DFT results

[r2SCAN+rVV10] α-cristobalite SiO₂(101) surface with 4.9 single silanol groups/nm², reaction O-H* + SiMe3(NHSiMe3) + H2O → O-SiMe3* + SiMe3(NH2) + H2O (first ligand exchange), calculated in a cell of 1.63 square nanometers: new Si-O bond length in the product = 1.67 Å